Simulation summary

Within rev-vdW-DF2, ordered TaAs1.25P0.75 [No. 1] (remark: doubtful: it includes the strain energy of another functional's geometry) is found to have an enthalpy of mixing ΔH_mix from the C2/m end members TaP2 and TaAs2 of 16.40 meV per atom.